With r2SCAN+rVV10, we obtain for the etch step (*Si)3Si• + CCl4(g) → (*Si)3SiCl + CCl3(g) (the dangling bond taking Cl from CCl4) on Si(111), with one F on each top Si atom (1.15 nm² cell) a d(Si–Cl) of the new bond in the product of 2.06 Å.